Simulation summary

[r2SCAN+D3(BJ)-ATM+SOC] Pt₃Ag₅ [R-3m, No. 166]: electronic DOS in a window of about ±0.4 eV centered on the Fermi energy = 0.407 states/eV per atom
[HSE] Ag₂TeSe₄ [Pbam, No. 55], Sb_Se (2-fold site), substituted fraction x = 1/16 (remark: doubtful: the cells may differ in a second way, such as a distortion that only some of them made, so their differences needn't come from the stated change): electronic DOS in a window of about ±0.4 eV centered on the Fermi energy = 0.284 states/eV per atom
[r²SCAN] Pt₉Zn₂Sn [P4/mmm, No. 123], Au_Pt (site 1 of 4), substituted fraction x = 1/18: electronic DOS in a window of about ±0.4 eV centered on the Fermi energy = 0.622 states/eV per atom
[r2SCAN+rVV10] Ta₂WSe₂Te₄ [P3m1, No. 156]: electronic DOS in a window of about ±0.4 eV centered on the Fermi energy = 0.534 states/eV per atom
[MVS] AuAg₂ [I4/mmm, No. 139]: electronic DOS in a window of about ±0.4 eV centered on the Fermi energy = 0.272 states/eV per atom
[SCAN+rVV10] ordered CaAuP₀.₅Sb₀.₅ [P3m1, No. 156] (remark: doubtful): electronic DOS in a window of about ±0.4 eV centered on the Fermi energy = 0.233 states/eV per atom
[r²SCAN] BiRu₂AlO₆ [R3, No. 146], In_Al, substituted fraction x = 1/4: electronic DOS in a window of about ±0.4 eV centered on the Fermi energy = 0.327 states/eV per atom, spin polarisation near the Fermi level = -70.24 %, total magnetic moment per cell = 8 μ_B, largest single-site spin moment (m_max) = 0.799 μ_B
[HSE] Y₄SiPTe₂ [P2/m, No. 10], neutral P_Si, 32 atoms per supercell: electronic DOS in a window of about ±0.4 eV centered on the Fermi energy = 0.272 states/eV per atom